Computed values

| compound | case | theory | result |
|---|---|---|---|
| first transition state encountered when HF and H3O⁺ jointly cleave the Si-N bond of Si(NH2)3-NHSi(CH3)3 (a cluster representing SiCN) in aqueous solution | 3 further explicit waters, etchant at 1 mol/L, its parts already together, associative path; at this point: Si-F forms | ωB97M-V/SMD//B3LYP-D4 | Si-N Wiberg bond order (bond to the leaving group) 0.83; intrinsic atomic orbital charge on the central Si 1.77 e; intrinsic atomic orbital charge on the leaving N -1.18 e; Si-F Wiberg bond order (forming bond) 0.16 |
| second transition state in the aqueous cleavage of the Si-N bond of Si(OH)3-NH2 (a cluster model of silicon nitride) by water (helped by H2PO4⁻) | 3 further explicit waters, etchant at 1 mol/L, associative path; at this point: Si-N breaks | ωB97M-V/SMD//B3LYP-D4 | Si-N Wiberg bond order (bond to the leaving group) 0.22; intrinsic atomic orbital charge on the central Si 1.88 e; intrinsic atomic orbital charge on the leaving N -0.81 e |
| aqueous Si(NHSiH3)2(OH)-NHSiH3 | before any attack on the bond shown by the dash | ωB97M-V/SMD//B3LYP-D4 | Si-N Wiberg bond order (bond to the leaving group) 0.75; intrinsic atomic orbital charge on the central Si 1.81 e; intrinsic atomic orbital charge on the leaving N -1.20 e; HOMO energy -9.811 eV; LUMO energy (may be a diffuse state) 0.802 eV |
| second transition state for Si-N bond cleavage in the silicon nitride cluster model Si(NH2)3-NH2 by HF in water | 3 further explicit waters, etchant at 1 mol/L, associative path; at this point: Si-N breaks | ωB97M-V/SMD//B3LYP-D4 | Si-N Wiberg bond order (bond to the leaving group) 0.09; intrinsic atomic orbital charge on the central Si 1.85 e; intrinsic atomic orbital charge on the leaving N -0.86 e |
| third transition state in the aqueous cleavage of the Si-N bond of Si(NHSiH3)2F-NHSiH3 (a cluster model of silicon nitride) by HF with HCl | 3 further explicit waters, etchant at 1 mol/L, its parts already together, associative path; at this point: Si-O forms | ωB97M-V/SMD//B3LYP-D4 | Si-N Wiberg bond order (bond to the leaving group) 0.54; intrinsic atomic orbital charge on the central Si 1.87 e; intrinsic atomic orbital charge on the leaving N -0.92 e; Si-O Wiberg bond order (forming bond) 0.07 |
| intermediate 2 of Si(NHSiH3)F2-NHSiH3 + H2O (Si–N scission, H3PO4-assisted, aqueous, silicon nitride cluster model) | 3 further explicit waters, etchant at 1 mol/L, associative path; at this point: adduct | ωB97M-V/SMD//B3LYP-D4 | Si-N Wiberg bond order (bond to the leaving group) 0.80; intrinsic atomic orbital charge on the central Si 1.90 e; intrinsic atomic orbital charge on the leaving N -1.18 e; Si-O Wiberg bond order (new bond) 0.60 |
| the sixth transition state in the aqueous cleavage of the Si-N bond of Si(NH2)2F-NHSiH3 (a cluster model of silicon nitride) by water (helped by NH4⁺) | 3 further explicit waters, etchant at 1 mol/L, associative path; at this point: 2 H transfers | ωB97M-V/SMD//B3LYP-D4 | Si-N Wiberg bond order (bond to the leaving group) 0.53; intrinsic atomic orbital charge on the central Si 1.81 e; intrinsic atomic orbital charge on the leaving N -1.04 e |
| third transition state of HF-aided water attack on the silicon nitride model cluster Si(NH2)3-N(SiH3)2 in aqueous solution (Si–N cleavage pathway) | 3 further explicit waters, etchant at 1 mol/L, associative path; at this point: 2 H transfers | ωB97M-V/SMD//B3LYP-D4 | Si-N Wiberg bond order (bond to the leaving group) 0.69; intrinsic atomic orbital charge on the central Si 1.72 e; intrinsic atomic orbital charge on the leaving N -1.33 e |
| the third transition state in the aqueous cleavage of the Si-N bond of Si(NH2)2F-NHSiH3 (a cluster model of silicon nitride) by NH3 | 3 further explicit waters, etchant at 1 mol/L, associative path; at this point: Si-N forms | ωB97M-V/SMD//B3LYP-D4 | Si-N Wiberg bond order (bond to the leaving group) 0.73; intrinsic atomic orbital charge on the central Si 1.80 e; intrinsic atomic orbital charge on the leaving N -1.17 e; Si-N Wiberg bond order (forming bond) 0.12 |
| first intermediate in the aqueous cleavage of the Si-N bond of Si(NH2)3-N(CH3)2 (a cluster model of SiCN) by acid hydrolysis with H3O⁺ | 3 further explicit waters, etchant at 1 mol/L, associative path; at this point: adduct | ωB97M-V/SMD//B3LYP-D4 | Si-N Wiberg bond order (bond to the leaving group) 0.44; intrinsic atomic orbital charge on the central Si 1.70 e; intrinsic atomic orbital charge on the leaving N -0.47 e; Si-O Wiberg bond order (new bond) 0.37 |
| the third transition state in the aqueous cleavage of the Si-N bond of Si(NH2)3-N(SiH3)2 (a cluster model of silicon nitride) by HF with acetic acid | 3 further explicit waters, etchant at 1 mol/L, its parts already together, associative path; at this point: Si-O forms | ωB97M-V/SMD//B3LYP-D4 | Si-N Wiberg bond order (bond to the leaving group) 0.68; intrinsic atomic orbital charge on the central Si 1.76 e; intrinsic atomic orbital charge on the leaving N -1.33 e; Si-O Wiberg bond order (forming bond) 0.12 |
| the first intermediate in the aqueous cleavage of the Si-N bond of Si(NH2)2F-NHSiH3 (a cluster model of silicon nitride) by NH2OH (by its O) | 3 further explicit waters, etchant at 1 mol/L, associative path; at this point: adduct | ωB97M-V/SMD//B3LYP-D4 | Si-N Wiberg bond order (bond to the leaving group) 0.75; intrinsic atomic orbital charge on the central Si 1.79 e; intrinsic atomic orbital charge on the leaving N -1.19 e; Si-O Wiberg bond order (new bond) 0.38 |